Simulation summary

FE PbZr0.5Ti0.5O3 (tetragonal, P4mm, (001) orientation) contacted on both sides by TiC(001) electrodes shorted together, 17 cation planes thick, ending in (Zr,Ti)O2, ordered alloy, rock-salt TiC strained to fit the film, abrupt single-domain model, planes counted from the interface that the polarization points away from by r2SCAN+rVV10 (remark: not checked against measurements; the electrode is strained by up to 7.7%) => average cation Bader charge in cation layer 13 2.46 e, average cation Bader charge in cation layer 14 1.40 e, average cation Bader charge in cation layer 15 2.47 e, average cation Bader charge in cation layer 16 1.38 e, average cation Bader charge in cation layer 17 2.32 e